First-principles data

- one Si atom on a free-standing graphene sheet with a double-vacancy defect: RPBE-D3(0) on r2SCAN+rVV10 geometries (remark: r2SCAN+rVV10 missed the one such barrier measured; partly strain, at r2SCAN+rVV10's lattice constant) saddle-point energy for passage through the sheet, relative to the pristine-sheet adatom -1.73 eV
- one C atom on free-standing monolayer hexagonal BN containing one divacancy: RPBE-D3(0) on r2SCAN+rVV10 geometries (remark: barely checked against measurements) lowest-energy-site energy relative to adsorption on the pristine layer -7.81 eV